DFT results

r2SCAN gives the (100) surface of Pb3SnSe4 (I4/mmm) (12.1 Å film) a theoretical E_g (direct) of 1.065 eV. LDA predicts that a neutral Sn vacancy in SnSi5C6 (P-4m2) (48-atom cell, from the pure elements) (remark: doubtful: it includes the strain energy of another functional's geometry) has an E_f of 4.94 eV.